First-principles data

* ordered Cd0.5Hg0.5Se0.5Te0.5 in P3m1, neutral tellurium on the cadmium site (next to 4 Se), 32 atoms per supercell: r2SCAN0 calculated largest energy gap near the Fermi level 0.876 eV, calculated HOMO-LUMO energy gap ΔE_HL 0.876 eV, cell spin magnetic moment 0.000 μB, highest spin magnetic moment among all atomic sites 0.000 μB
* MgAl2Te4 in Ama2: PBEsol volume per atom 32 Å3/atom
* Ti3Rh2NiGaAl2 in Amm2, neutral rhodium vacancy, relative to the pure elements, supercell of 27 atoms: r2SCAN+rVV10 defect formation energy 3.5 eV
* (11-20) HgZn2S2Se surface in P3m1, film 4.0 angstroms in thickness: SCAN+rVV10 valence band maximum below the vacuum level 6.1 eV